Computed values

According to HSEsol, Hg$_2$Be$_2$SeTe$_3$ (space group P3m1) has a calculated VBM–CBM gap of 0.38 eV.
According to GGA-PBEsol, Ta4MoRuC2N4 (space group Cm) (+0.5% biaxial strain in the (001) plane) has a calculated VBM–CBM gap of 0.00 eV.